{"compound": "amorphous ternary oxide containing indium and gallium in a mole ratio of 1 to 2", "system": "O atom (bonded to 1 In and 2 Ga; 3.98 Å from the defect) at an O vacancy with two H 3.5 and 4.1 Å away (charge 0; as two H on metals; the missing O was bonded to 1 In and 2 Ga; the metals nearest to the vacant site are Ga at 2.0 Å, In at 2.0 Å, Ga at 2.3 Å, In at 3.0 Å and In at 3.5 Å)", "method": "HSE06 on r2SCAN geometries", "remark": "such values missed their lab check; a learned potential made the glass", "¹⁷O quadrupole coupling constant (C_Q) [MHz]": 3.94}
{"compound": "amorphous In-Ga-Zn-O (In:Ga:Zn = 3:1:2)", "system": "O atom (bonded to 3 In and 1 Zn; 3.92 Å from the defect) at an O vacancy holding two H (charge 0; as two H on metals; the missing O was bonded to 1 In and 2 Zn; nearest metals Zn at 2.0 Å, In at 2.0 Å, Zn at 2.3 Å, In at 3.2 Å and Ga at 3.5 Å)", "method": "DFT-r2SCAN", "remark": "such values missed their lab check; a learned potential made the glass", "¹⁷O quadrupole coupling constant (C_Q) [MHz]": -2.84, "asymmetry parameter of the nuclear quadrupole interaction": 0.53}
{"compound": "amorphous In-Zn oxide (In:Zn = 1:3)", "system": "O atom (bonded to 1 In and 3 Zn; to 1 In and 2 Zn without the defect; 3.98 Å from the defect) at interstitial H (charge -1; as a hydroxyl; nearest metals Zn at 2.3 Å, Zn at 2.4 Å, Zn at 2.5 Å, Zn at 2.5 Å and Zn at 2.5 Å)", "method": "HSE06 on r2SCAN geometries", "remark": "such values missed their lab check; a learned potential made the glass; it may ionize in a larger cell; metals trap two of the electrons, and in HSE06 such forms are almost never as stable as charge +1; the sign means little, as η is near 1", "¹⁷O quadrupole coupling constant (C_Q) [MHz]": 2.21}
{"compound": "amorphous ternary oxide containing gallium and zinc in a mole ratio of 1 to 1", "system": "O atom (bonded to 2 Ga and 1 Zn; 3.65 Å from the defect) at interstitial H (charge -1; as H on metal; nearest metals Ga at 1.5 Å, Zn at 2.1 Å, Ga at 2.7 Å, Zn at 2.9 Å and Ga at 3.1 Å)", "method": "LAK on r2SCAN geometries", "remark": "such values missed their lab check; a learned potential made the glass; usually not the lowest form at this charge", "¹⁷O quadrupole coupling constant (C_Q) [MHz]": 4.93}
{"compound": "amorphous In-Ga-Zn-O (In:Ga:Zn = 10:1:1)", "system": "O atom (bonded to 2 In and 1 Ga; 3.29 Å from the defect) at an O vacancy holding one H (charge +1; as H on metal; the missing O was bonded to 3 In and 1 Zn; nearest metals In at 2.2 Å, In at 2.3 Å, Zn at 2.7 Å, In at 2.7 Å and Zn at 3.6 Å)", "method": "HSE06 on r2SCAN geometries", "remark": "such values missed their lab check; a learned potential made the glass", "¹⁷O quadrupole coupling constant (C_Q) [MHz]": 4.68}
{"compound": "amorphous ternary oxide containing indium and gallium in a mole ratio of 1 to 1", "system": "O atom (bonded to 2 In and 1 Ga; 2.46 Å from the defect) at an O vacancy with one H 3.3 Å away (charge -1; as H on metal; the missing O was bonded to 1 In and 2 Ga; the metals nearest to the vacant site are In at 1.5 Å, Ga at 1.7 Å, Ga at 2.7 Å, Ga at 3.5 Å and In at 3.7 Å)", "method": "DFT-r2SCAN", "remark": "such values missed their lab check; a learned potential made the glass; metals trap two of the electrons, and in HSE06 such forms are almost never as stable as charge +1", "¹⁷O quadrupole coupling constant (C_Q) [MHz]": 4.50, "asymmetry parameter of the nuclear quadrupole interaction": 0.67}
{"compound": "amorphous ternary oxide containing gallium and zinc in a mole ratio of 1 to 5", "system": "O atom (bonded to 1 Ga and 2 Zn; 3.64 Å from the defect) at interstitial H (charge +1; as a hydroxyl; nearest metals Zn at 2.3 Å, Zn at 2.4 Å, Zn at 2.4 Å, Ga at 2.6 Å and Zn at 3.1 Å)", "method": "HSE06 on r2SCAN geometries", "remark": "such values missed their lab check; a learned potential made the glass; includes a lasting rearrangement of the glass", "¹⁷O quadrupole coupling constant (C_Q) [MHz]": 4.86}
{"compound": "amorphous ternary oxide containing indium and zinc in a mole ratio of 1 to 1", "system": "O atom (bonded to 1 In and 3 Zn; 2.92 Å from the defect) at an O vacancy holding one H (charge -1; as H on metal; the missing O was bonded to 1 In and 3 Zn; nearest metals Zn at 2.2 Å, Zn at 2.2 Å, Zn at 2.2 Å, In at 2.3 Å and Zn at 2.7 Å)", "method": "DFT-r2SCAN", "remark": "such values missed their lab check; a learned potential made the glass; it may ionize in a larger cell; metals trap two of the electrons, and in HSE06 such forms are almost never as stable as charge +1", "¹⁷O quadrupole coupling constant (C_Q) [MHz]": -1.69, "asymmetry parameter of the nuclear quadrupole interaction": 0.82}
{"compound": "amorphous ternary oxide containing indium and gallium in a mole ratio of 2 to 1", "system": "O atom (bonded to 2 In and 1 Ga; 3.67 Å from the defect) at interstitial H (charge +1; as a hydroxyl; nearest metals In at 2.6 Å, Ga at 2.6 Å, In at 2.7 Å, In at 2.8 Å and In at 3.5 Å)", "method": "LAK on r2SCAN geometries", "remark": "such values missed their lab check; a learned potential made the glass; the sign means little, as η is near 1", "¹⁷O quadrupole coupling constant (C_Q) [MHz]": -5.69}
{"compound": "amorphous In-Ga-Zn-O (In:Ga:Zn = 3:2:1)", "system": "O atom (bonded to 1 Ga and 3 Zn; 2.60 Å from the defect) at an O vacancy with one H 2.9 Å away (charge -1; as H on metal; the missing O was bonded to 1 In, 1 Ga and 2 Zn; the metals nearest to the vacant site are Ga at 1.7 Å, In at 1.9 Å, Zn at 2.2 Å, Zn at 2.3 Å and In at 3.6 Å)", "method": "HSE06 on r2SCAN geometries", "remark": "such values missed their lab check; a learned potential made the glass; it may ionize in a larger cell; metals trap two of the electrons, and in HSE06 such forms are almost never as stable as charge +1; the sign means little, as η is near 1", "¹⁷O quadrupole coupling constant (C_Q) [MHz]": -2.47}
{"compound": "amorphous ternary oxide containing indium and zinc in a mole ratio of 1 to 2", "system": "O atom (bonded to 4 Zn; to 1 In and 3 Zn without the defect; 3.96 Å from the defect) at interstitial H (charge -1; as a hydroxyl; nearest metals Zn at 2.4 Å, Zn at 2.4 Å, Zn at 2.4 Å, Zn at 2.4 Å and In at 2.5 Å)", "method": "DFT-r2SCAN", "remark": "such values missed their lab check; a learned potential made the glass; it may ionize in a larger cell; metals trap two of the electrons, and in HSE06 such forms are almost never as stable as charge +1", "¹⁷O quadrupole coupling constant (C_Q) [MHz]": 2.73, "asymmetry parameter of the nuclear quadrupole interaction": 0.10}
{"compound": "amorphous In-Ga-Zn-O (In:Ga:Zn = 2:1:3)", "system": "O atom (bonded to 1 In, 1 Ga and 1 Zn; 1.52 Å from the defect) at interstitial H (charge -1; as a hydroxyl; nearest metals Ga at 2.3 Å, Zn at 2.6 Å, Ga at 2.6 Å, In at 2.8 Å and In at 2.8 Å)", "method": "LAK on r2SCAN geometries", "remark": "such values missed their lab check; a learned potential made the glass; metals trap two of the electrons, and in HSE06 such forms are almost never as stable as charge +1; includes a lasting rearrangement of the glass", "¹⁷O quadrupole coupling constant (C_Q) [MHz]": 2.51}
{"compound": "amorphous In-Ga-Zn-O (In:Ga:Zn = 3:1:1)", "system": "O atom (bonded to 2 In and 2 Ga; to 2 In and 1 Ga without the defect; 3.46 Å from the defect) at interstitial H (charge -1; as a hydroxyl; nearest metals Ga at 2.5 Å, In at 2.7 Å, Ga at 2.7 Å, In at 2.9 Å and Ga at 3.1 Å)", "method": "DFT-r2SCAN", "remark": "such values missed their lab check; a learned potential made the glass; it may ionize in a larger cell; metals trap two of the electrons, and in HSE06 such forms are almost never as stable as charge +1; includes a lasting rearrangement of the glass", "¹⁷O quadrupole coupling constant (C_Q) [MHz]": 3.78, "asymmetry parameter of the nuclear quadrupole interaction": 0.75}
{"compound": "amorphous In-Ga-Zn-O (In:Ga:Zn = 2:3:1)", "system": "O atom (bonded to 2 In and 1 Ga; 2.58 Å from the defect) at an O vacancy with one H 2.0 Å away (charge -1; as H on metal; the missing O was bonded to 1 In and 2 Ga; the metals nearest to the vacant site are In at 1.5 Å, Ga at 2.0 Å, Ga at 2.6 Å, Zn at 3.3 Å and Ga at 3.4 Å)", "method": "LAK on r2SCAN geometries", "remark": "such values missed their lab check; a learned potential made the glass; it may ionize in a larger cell; metals trap two of the electrons, and in HSE06 such forms are almost never as stable as charge +1", "¹⁷O quadrupole coupling constant (C_Q) [MHz]": 4.67}
{"compound": "amorphous ternary oxide containing gallium and zinc in a mole ratio of 2 to 1", "system": "O atom (bonded to 2 Ga and 1 Zn; 3.22 Å from the defect) at interstitial H (charge -1; as a hydroxyl; nearest metals Ga at 2.5 Å, Zn at 2.5 Å, Ga at 2.5 Å, Ga at 2.7 Å and Ga at 2.8 Å)", "method": "HSE06 on r2SCAN geometries", "remark": "such values missed their lab check; a learned potential made the glass; metals trap two of the electrons", "¹⁷O quadrupole coupling constant (C_Q) [MHz]": 5.64}
{"compound": "amorphous ternary oxide containing gallium and zinc in a mole ratio of 1 to 2", "system": "O atom (bonded to 4 Zn at 1.91 to 2.01 Å), pristine structure from quench run 4", "method": "r2SCAN with semicore states", "remark": "such values missed their lab check; a learned potential made the glass; the sign means little, as η is near 1", "¹⁷O quadrupole coupling constant (C_Q) [MHz]": -1.71}
{"compound": "amorphous In-Ga-Zn-O (In:Ga:Zn = 1:2:1)", "system": "O atom (bonded to 1 In and 2 Ga; 2.73 Å from the defect) at interstitial H (charge -1; as a hydroxyl; nearest metals Ga at 2.4 Å, Zn at 2.6 Å, In at 3.0 Å, Ga at 3.1 Å and Ga at 3.5 Å)", "method": "HSE06 on r2SCAN geometries", "remark": "such values missed their lab check; a learned potential made the glass; it may ionize in a larger cell; metals trap two of the electrons, and in HSE06 such forms are almost never as stable as charge +1", "¹⁷O quadrupole coupling constant (C_Q) [MHz]": 5.83}
{"compound": "amorphous In-Ga-Zn-O (In:Ga:Zn = 5:1:6)", "system": "O atom (bonded to 1 In and 3 Zn; 3.55 Å from the defect) at an O vacancy (charge 0; the missing O was bonded to 3 In and 1 Zn; nearest metals Zn at 1.6 Å, In at 2.1 Å, In at 2.3 Å, In at 2.8 Å and In at 2.9 Å)", "method": "HSE06 on r2SCAN geometries", "remark": "such values missed their lab check; a learned potential made the glass", "¹⁷O quadrupole coupling constant (C_Q) [MHz]": -1.87}
{"compound": "amorphous InGaZnO4 with a low mass density of 5.24 g cm⁻³", "system": "O atom (bonded to 1 In and 2 Ga; 2.61 Å from the defect) at an O vacancy with one H 3.1 Å away (charge -1; as H on metal; the missing O was bonded to 1 In, 2 Ga and 1 Zn; the metals nearest to the vacant site are Zn at 1.6 Å, In at 2.0 Å, Ga at 2.3 Å, In at 3.2 Å and Ga at 3.4 Å)", "method": "HSE06 on r2SCAN geometries", "remark": "such values missed their lab check; a learned potential made the glass; it may ionize in a larger cell; metals trap two of the electrons, and in HSE06 such forms are almost never as stable as charge +1; the sign means little, as η is near 1", "¹⁷O quadrupole coupling constant (C_Q) [MHz]": 4.97}
{"compound": "amorphous In-Ga-Zn-O (In:Ga:Zn = 1:3:2)", "system": "O atom (bonded to 2 Ga and 1 Zn; 3.10 Å from the defect) at an O vacancy with one H 3.9 Å away (charge -1; as H on metal; the missing O was bonded to 2 Ga and 1 Zn; the metals nearest to the vacant site are Zn at 1.2 Å, Ga at 1.8 Å, Ga at 2.2 Å, Zn at 3.1 Å and Zn at 3.6 Å)", "method": "DFT-r2SCAN", "remark": "such values missed their lab check; a learned potential made the glass; metals trap two of the electrons, and in HSE06 such forms are almost never as stable as charge +1; includes a lasting rearrangement of the glass", "¹⁷O quadrupole coupling constant (C_Q) [MHz]": 4.04, "asymmetry parameter of the nuclear quadrupole interaction": 0.12}
{"compound": "amorphous ternary oxide containing indium and zinc in a mole ratio of 2 to 1", "system": "O atom (bonded to 2 In and 1 Zn; 3.41 Å from the defect) at an O vacancy with one H 2.7 Å away (charge -1; as H on metal; the missing O was bonded to 3 In and 1 Zn; the metals nearest to the vacant site are In at 1.5 Å, In at 2.1 Å, Zn at 2.2 Å, In at 2.4 Å and In at 3.7 Å)", "method": "HSE06 on r2SCAN geometries", "remark": "such values missed their lab check; a learned potential made the glass; it may ionize in a larger cell; metals trap two of the electrons, and in HSE06 such forms are almost never as stable as charge +1", "¹⁷O quadrupole coupling constant (C_Q) [MHz]": 4.92}
{"compound": "amorphous In-Ga-Zn-O (In:Ga:Zn = 1:4:1)", "system": "O atom (bonded to 1 In, 1 Ga and 1 Zn at 1.79 to 2.26 Å), pristine structure from quench run 5", "method": "LAK on r2SCAN geometries", "remark": "such values missed their lab check; a learned potential made the glass", "¹⁷O quadrupole coupling constant (C_Q) [MHz]": 5.16}
{"compound": "amorphous In-Ga-Zn-O (In:Ga:Zn = 4:1:1)", "system": "O atom (bonded to 1 In and 2 Zn; 3.66 Å from the defect) at an O vacancy holding one H (charge +1; as H on metal; the missing O was bonded to 2 In, 1 Ga and 1 Zn; nearest metals Ga at 1.9 Å, In at 2.3 Å, Zn at 2.5 Å, In at 2.7 Å and In at 3.9 Å)", "method": "LAK on r2SCAN geometries", "remark": "such values missed their lab check; a learned potential made the glass", "¹⁷O quadrupole coupling constant (C_Q) [MHz]": 4.91}
{"compound": "amorphous In-Ga-Zn-O (In:Ga:Zn = 1:1:2)", "system": "O atom (bonded to 1 In and 2 Zn; to 2 In and 2 Zn without the defect; 2.26 Å from the defect) at an O vacancy (charge +2; the missing O was bonded to 1 Ga and 3 Zn; nearest metals Zn at 1.7 Å, Zn at 2.4 Å, Ga at 2.4 Å, Zn at 3.0 Å and Ga at 3.3 Å)", "method": "LAK on r2SCAN geometries", "remark": "such values missed their lab check; a learned potential made the glass; includes a lasting rearrangement of the glass", "¹⁷O quadrupole coupling constant (C_Q) [MHz]": 2.78}
{"compound": "amorphous ternary oxide containing indium and gallium in a mole ratio of 1 to 5", "system": "O atom (bonded to 1 In and 2 Ga at 1.82 to 2.18 Å), pristine structure from quench run 6", "method": "LAK on r2SCAN geometries", "remark": "such values missed their lab check; a learned potential made the glass", "¹⁷O quadrupole coupling constant (C_Q) [MHz]": 5.05}
{"compound": "amorphous In-Ga-Zn-O (In:Ga:Zn = 2:1:2)", "system": "O atom (bonded to 2 In and 1 Ga; to 1 In, 1 Ga and 1 Zn without the defect; 1.96 Å from the defect) at an O vacancy holding one H (charge +1; as H on metal; the missing O was bonded to 2 In and 1 Ga; nearest metals In at 2.0 Å, Ga at 2.0 Å, In at 2.1 Å, Ga at 3.2 Å and Zn at 3.6 Å)", "method": "DFT-r2SCAN", "remark": "such values missed their lab check; a learned potential made the glass; includes a lasting rearrangement of the glass", "¹⁷O quadrupole coupling constant (C_Q) [MHz]": 4.79, "asymmetry parameter of the nuclear quadrupole interaction": 0.65}
{"compound": "amorphous Ga2O3", "system": "O atom (bonded to 3 Ga at 1.84 to 2.00 Å) (the 2nd highest in coupling of 3 such), defect-free, quenched sample 6", "method": "LAK on r2SCAN geometries", "remark": "such values missed their lab check; a learned potential made the glass", "¹⁷O quadrupole coupling constant (C_Q) [MHz]": 5.49}
{"compound": "amorphous In-Ga-Zn-O (In:Ga:Zn = 1:3:6)", "system": "O atom (bonded to 3 Zn; to 1 In and 2 Zn without the defect; 2.44 Å from the defect) at an O vacancy (charge +2; the missing O was bonded to 1 In, 1 Ga and 2 Zn; nearest metals Ga at 2.2 Å, Zn at 2.2 Å, Zn at 2.3 Å, In at 2.5 Å and Zn at 2.9 Å)", "method": "LAK on r2SCAN geometries", "remark": "such values missed their lab check; a learned potential made the glass", "¹⁷O quadrupole coupling constant (C_Q) [MHz]": 2.72}
{"compound": "amorphous ternary oxide containing gallium and zinc in a mole ratio of 5 to 1", "system": "O atom (bonded to 3 Ga; 3.64 Å from the defect) at an O vacancy (charge 0; the missing O was bonded to 3 Ga; nearest metals Ga at 1.6 Å, Ga at 1.7 Å, Ga at 2.3 Å, Ga at 3.2 Å and Ga at 3.3 Å)", "method": "HSE06 on r2SCAN geometries", "remark": "such values missed their lab check; a learned potential made the glass; includes a lasting rearrangement of the glass", "¹⁷O quadrupole coupling constant (C_Q) [MHz]": 5.52}